Simulation summary

compound  symmetry  theory  remark  lattice constant a [Å]  lattice constant c [Å]
BaMn2As2O  P4/mmm, tetragonal  GGA-PBEsol  doubtful  4.018  6.519